Calculated properties

Pd4InBi (space group C2/m) was studied in r2SCAN, where its Pd 4d orbital occupancy per atom equals 9.4, its band center ε_4d − E_F of occupied Pd states equals -2.59 eV, its In 5s orbital occupancy per atom equals 1.1, its band center ε_5s − E_F of occupied In states equals -6.38 eV, its In 5p orbital occupancy per atom equals 2.0 and its band center ε_5p − E_F of occupied In states equals -3.53 eV.